When the reaction Rh(C2H4)2(acac)* → Rh(C2H4)(acac)* + C2H4* on Rh(111) precovered with 15.9 Zn per nm² (1.57 nm² cell, acac: acetylacetonate) is calculated with optB88-vdW//rev-vdW-DF2 (remark: the same calculation in rev-vdW-DF2 missed its lab check on clean surfaces' barriers), the energy barrier for the surface reaction from the adsorbed initial state is 0.67 eV and the apparent activation barrier, referenced to the gas-phase reactant is -0.36 eV.

We ran optB88-vdW//rev-vdW-DF2 on Al(CH3CH(CH2)CH3)2Cp adsorbed on Al-terminated D023-ZrAl3(110) (remark: the same calculation in rev-vdW-DF2 missed its lab check on binding energies; some starts fell apart, so it may be short-lived) and found that its ΔG_ads (harmonic approximation, 200 °C, 10 Pa) is 0.05 eV, its ΔG_ads (harmonic approximation, 300 °C, 10 Pa) is 0.35 eV and its ΔG_ads (harmonic approximation, 400 °C, 10 Pa) is 0.65 eV.

We ran HSE06 on HSE06+D3(BJ) geometries on an Al atom (bonded to 3 O at 1.68 to 1.81 Å and 1 S at 2.41 Å; bonded to the added S; 2.0 Å into the amorphous Al2O3 from the interface) at S on O's site (charge +2; 0.6 Å into the amorphous Al2O3 from the interface) in a stack of amorphous Al2O3/monolayer MoS2 stack (remark: one small model of the interface; includes a wider rearrangement of the stack; atoms move off their sites) and found that its net charge on Al from ground-state IAO population analysis is 1.25 e.

We ran r2SCAN+rVV10 on the band of the O-H stretch of OH bonded to Si (3 modes per cell) at the reacting site before the step O-H* + SiMe3(NMe2) → O-SiMe3* + HNMe2 on Si0.5Ge0.5(100), with OH on each dimer's Si and H on its Ge, on alternate sides of the row (1.2 nm² surface cell) (remark: not checked against measurements; one random arrangement of the alloy) and found that its I_IR per cell (E ⊥ surface) is 47 km/mol.

When a Si vacancy near the Si4O5N2/Si(001) interface (in Si, 7.7 Å from interface 1, site coordinated by 4 Si, E_F at the Si VBM, chemical potential referenced to Si) is calculated with HISS (remark: one site in one model; a broken-symmetry spin state; not checked against measurements), the defect formation energy in charge state 0 is 4.27 eV.

When the gas-phase proton-transfer reaction SiH2I2 + (CH3)3CNH2 → SiHI2NHC(CH3)3 + H2 is calculated with ωB97X-D3(BJ), the activation entropy at 298 K and 1 bar relative to the separated reactants on the singlet surface is -186.5 J/(mol K) and the change in zero-point energy on going from the free reactants to the singlet transition state is -5.9 kJ mol⁻¹.

We ran transition-state theory with Eckart tunneling on ωB97M-V//ωB97X-D3(BJ) on the gas-phase abstraction Si(CH3)3(N(CH3)2) + NH2 → Si(CH2)(CH3)2(N(CH3)2) + NH3 and found that its log₁₀ reaction probability per collision (100 °C, high-pressure limit) is -8.1, its log₁₀ reaction probability per collision (200 °C, high-pressure limit) is -7.5, its log₁₀ reaction probability per collision (300 °C, high-pressure limit) is -7.0 and its log₁₀ reaction probability per collision (400 °C, high-pressure limit) is -6.7.

We ran rev-vdW-DF2 on the transition state for diffusion of C into the Si/Ti-terminated Ti5Si3(0001) surface (2.1 C atoms/nm², between its most stable site up to 2.15 Å deep and that 2.15 to 4.3 Å deep) and found that its C z-coordinate relative to the top atoms of the clean slab (positive towards vacuum) is -2.38 Å, its C–Ti nearest-neighbour distance is 1.94 Å, its C–Si nearest-neighbour distance is 2.07 Å and its Bader effective charge of C is -1.83 e.

When a Ga atom (with a share of the trapped electrons; neighbours O at 1.89, 1.92 and 2.08 Å; nearest metal Ga at 2.54 Å; 1.28 Å from the defect) at an O vacancy with one H 2.9 Å away (charge -1; as H on metal; the missing O was bonded to 3 Ga; the metals nearest to the vacant site are Ga at 1.3 Å, Ga at 1.6 Å, Ga at 2.6 Å, Ga at 3.5 Å and Ga at 3.5 Å) in am-Ga2O3 is calculated with HSE06 ΔSCF on r2SCAN geometries (remark: not checked against measurements; a learned potential made the glass; metals trap two of the electrons; without the cell's charged background, about 0.2 eV higher per unit of positive charge), the gallium 2p core-level binding energy minus its mean value in the film without defects is -0.42 eV.

When H2* → 2 H* on the (110) facet of Al3Ta, Al-terminated and precovered with 10.0 C per nm² (supercell area of 1.4 nm²) is calculated with RPBE//rev-vdW-DF2 (remark: not checked against measurements; the surface itself rearranges; the layer rearranges into a lower form than its reference; may include a further rebuilding of the surface; the products may have a lower form, or attract), the reaction energy for separately adsorbed reactants and products is -0.57 eV.

When the reaction Ru(EtCp)(dmpd)* → Ru(CH3C(CH)CHC(CH2)CH3)(EtCp)* + H* on Ru(0001) precovered with 7.5 CO per nm² (1.59 nm² cell, dmpd: 2,4-dimethylpentadienyl) is calculated with rev-vdW-DF2, the transition-state C–H bond length for the bond being broken is 1.53 Å, the magnitude of the imaginary frequency at the transition state in the rigid-slab approximation is 1000 cm⁻¹, the q_Bader(ads) at the TS is 0.38 e and the zero-point vibrational energy correction to the forward reaction barrier is -0.13 eV.

We ran B3LYP-D4/C-PCM on the first intermediate in the aqueous cleavage of the Si-N bond of Si(NHSiH3)2(NH2)-NHSiH3 (a cluster model of silicon nitride) by HF2⁻ with NH4⁺ (3 further explicit waters, etchant at 1 mol/L, its parts already together, associative path; at this point: adduct) and found that its length of the Si–N bond to the leaving group is 1.737 Å, its length of the new Si-F bond is 1.751 Å and its angle θ between the newly formed bond and the bond to the leaving group (LG) is 90 °.

When a Zn atom (bonded to 4 O; 3.88 Å from the defect) at an O vacancy holding two H (charge 0; as two H on metals; the missing O was bonded to 3 In and 1 Zn; nearest metals Zn at 1.9 Å, In at 2.1 Å, In at 2.2 Å, In at 2.8 Å and In at 3.0 Å) in amorphous In-Zn oxide (In:Zn = 1:1) is calculated with LAK on r2SCAN geometries (remark: such values missed their lab check; a learned potential made the glass), the zinc-67 quadrupolar coupling C_Q is 13.1 MHz.

When Bi on Al's site in Al [Fm-3m] is calculated with PBEsol on r2SCAN geometries (remark: not checked against measurements), the solution energy of Bi relative to bulk Bi is 1.65 eV.

We ran r2SCAN meta-GGA on substitutional nitrogen (N_O) near the interface in an amorphous Al2O3-on-InGa3Zn2O8 stack, both layers amorphous (depth in a-InGa3Zn2O8 = 0.2 Å, relative to interface 1) (remark: one site in one model; the glass itself may hold the carrier; includes a wider rearrangement of the stack; the same calculation in HSE06 missed its lab check) and found that its ε(+2/0) − E_VBM, a-InGa3Zn2O8 is 1.17 eV.

When the reaction Si-O + HBr → Si-Br + H-O of one molecule with one Si-O bond in carbon-doped oxide (SiCOH) with one CH3 for every three Si (amorphous Si30C10O55H30 model) (min. found across such bonds) is calculated with rev-vdW-DF2 on r2SCAN+rVV10 geometries (remark: the same calculation in r2SCAN+rVV10 missed its lab check on reaction energies; the glass is a bond-switching model), the energy change on reaction, starting from the free gas and the gas-free glass (negative when favoured) is -0.31 eV.

We ran DD-PBE0 on HSE06 geometries on vanadium replacing silicon next to a fluorine interstitial defect in 4H-CSi (4H polytype, charge -2, spin 1, on the hexagonal site of Si, about Cs symmetry, nucleus: Si with 1 F at 1.86 Å and 4 C at 1.88 to 1.95 Å, 3.08 Å from the atom with the most spin, mean of 2 alike) and found that its site spin magnetisation (Voronoi-cell integration) is 0.011 electrons.

We ran RPBE//rev-vdW-DF2 on H* on Ni-terminated delta-Ni2Si(100), axes b < a < c, pre-covered by 9.6 SiCl*/nm² (supercell area of 1.05 nm²) (remark: the same calculation in rev-vdW-DF2 missed its lab check on clean surfaces; an adsorbed state may be short-lived) and found that its E_form (ref. H2(g)) is 0.48 eV and its E_ads − E_ads(clean surface), positive if weaker is 0.66 eV.

When the ligand transfer F* + SiCl4 → Cl* + SiFCl3, which hands Cl to a top Hf atom (originally bonded to 6 F; already with 1 Cl in place of as many F) on HfF4(100) (1.52 nm² supercell) is calculated with transition-state theory on RPBE//r2SCAN+rVV10 (remark: r2SCAN+rVV10 missed its lab check on barriers), the log10 of the rate in s⁻¹ at which a free site reacts over the barrier with the gas at 1 Torr, 150 °C is -22.1, the log10 of the rate in s⁻¹ at which a free site reacts over the barrier with the gas at 1 Torr, 250 °C is -17.8 and the log10 of the rate in s⁻¹ at which a free site reacts over the barrier with the gas at 1 Torr, 350 °C is -14.9.

We ran r2SCAN meta-GGA on Ti on Hf's site next to interstitial H in monoclinic HfO2 [P21/c] (net spin 1 μB at charge -2 and 2 μB at charge -3) (remark: the pair isn't bound at some charges; one charge would lose its carrier to a band; such energies were too low in their lab check) and found that its vertical absorption energy for exciting an electron from the defect at charge -3 to the conduction band is 0.76 eV.

We ran r2SCAN+rVV10 on Nb interstitial inside the layer of free-standing monolayer 2H-MoS2 (remark: the same atoms are lower as another defect; such values missed their lab check) and found that its charge-state transition level (-1/0) referenced to the VBM is 1.18 eV, its charge-state transition level (-1/0) under the CBM is 0.59 eV and its position of the 0/-1 defect transition level relative to E_vac is -4.98 eV.

When Si3H8* → SiH3SiH2SiH2* + H* on Ru/Si-terminated CsCl-type RuSi(110) with 12.3 O/nm² preadsorbed (supercell area of 0.97 nm²) is calculated with harmonic transition-state theory on optB88-vdW//rev-vdW-DF2 (remark: the same calculation in rev-vdW-DF2 missed its lab check on clean surfaces' barriers; the surface itself rearranges; an adsorbed state may be short-lived; the layer rearranges into a lower form than its reference; the layer has a lower arrangement that the search missed; counts from the reactant's rearranged layer; the search may have missed a lower arrangement of the layer; may include a further rebuilding of the surface), the log10 of the reverse rate constant in s⁻¹ at 300 °C, per site at unit coverages is 8.8.

When an O atom (neighbours Ga at 1.78 Å (which has 3 O), Zn at 1.94 Å (4 O), Zn at 2.05 Å (4 O); 2.56 Å from the defect) at an O vacancy (charge +2; the missing O was bonded to 1 Ga and 2 Zn; nearest metals Zn at 2.1 Å, Zn at 2.1 Å, Ga at 2.5 Å, Zn at 2.9 Å and Zn at 3.3 Å) in gallium zinc oxide (amorphous, 1 Ga per 2 Zn) is calculated with r2SCAN meta-GGA (remark: such values missed their lab check; a learned potential made the glass; includes a lasting rearrangement of the glass), the NQCC C_Q for ¹⁷O is 3.73 MHz and the asymmetry η_Q of the quadrupole coupling tensor is 0.50.

We ran r2SCAN meta-GGA on GaN [F-43m] (sheared along [11-2] on (111), cell otherwise free to relax) and found that its ΔV/V_0 at shear strain γ = 42% is -5.7 %, its ΔV/V_0 at shear strain γ = 45.5% is -6.6 %, its ΔV/V_0 at shear strain γ = 49% is -7.5 % and its ΔV/V_0 at shear strain γ = 52.5% is -8.8 %.